DFT results

DFT-HSE06 gives Zr3Nb3Au2 (No. 155) a DOS near EF (about ±0.4 eV) of 0.435 states/eV per atom. DFT-HSE06 gives LaAu5 (No. 191) a DOS near EF (about ±0.4 eV) of 0.423 states/eV per atom. HSE12s predicts that a N dopant on a B site (site 1 of 3) in yttrium tetraboride (No. 127) (1 in 32) has a DOS near EF (about ±0.4 eV) of 0.111 states/eV per atom. HSE03 gives a neutral vacant Cu site (next to 4 Cu and 8 Rh) in Rh4Cu5 (No. 139) (27-atom cell) a DOS near EF (about ±0.4 eV) of 0.789 states/eV per atom. DFT-PBEsol gives a Co dopant on a Ni site in Ni2GaSi (No. 123) (1 in 16) a DOS near EF (about ±0.4 eV) of 0.304 states/eV per atom. DFT-r2SCAN gives MnCoSb (Fm-3m) a DOS near EF (about ±0.4 eV) of 0.409 states/eV per atom, a spin polarization ratio near the Fermi energy of 19.24 % and a highest spin magnetic moment among all atomic sites of 4.104 μB. DFT-r2SCAN predicts that a neutral Nb vacancy (site 1 of 3) in Nb5W3 (P4/mmm) (32-atom cell) has a DOS near EF (about ±0.4 eV) of 0.956 states/eV per atom. MVS predicts that a Cu dopant on a Mn site in MnFe3N4 (No. 121) (1 in 4) has a DOS near EF (about ±0.4 eV) of 0.684 states/eV per atom. DFT-HSE06 gives a Zr dopant on a Sc site in rock-salt scandium monoselenide (No. 225) (1 in 16) a DOS near EF (about ±0.4 eV) of 0.507 states/eV per atom. DFT-r2SCAN predicts that a neutral vacant Cl site (site 2 of 2) in Na2AgPbCl6 (No. 146) (30-atom cell) has a DOS near EF (about ±0.4 eV) of 0.261 states/eV per atom. r²SCAN+D3(BJ) gives Hf5Se7Te3 (P3m1) a DOS near EF (about ±0.4 eV) of 0.191 states/eV per atom. mBEEF predicts that YPt2Cu2 (I4/mmm) has a DOS near EF (about ±0.4 eV) of 0.338 states/eV per atom. DFT-r2SCAN predicts that a neutral Bi-on-Ni antisite in NiBiSe (No. 198) (24-atom cell) has a DOS near EF (about ±0.4 eV) of 0.417 states/eV per atom. mBEEF gives a Li dopant on a Ti site (15-fold site) in hexagonal pentatitanium trisilicide (1 in 20) a DOS near EF (about ±0.4 eV) of 0.630 states/eV per atom. DFT-HSE06 predicts that a neutral vacant Si site (site 3 of 3) in Y2Ir3GaSi4 (No. 115) (30-atom cell) (remark: doubtful: the average over energy may be far from the value at the Fermi level itself, and can even change the other way) has a DOS near EF (about ±0.4 eV) of 0.395 states/eV per atom. DFT-PBEsol gives Cu5NiSn2 (No. 25) a DOS near EF (about ±0.4 eV) of 0.347 states/eV per atom and a ΔE_mix vs. Pmmn Cu3Sn and Pmmn Ni3Sn of 0.712 meV/atom.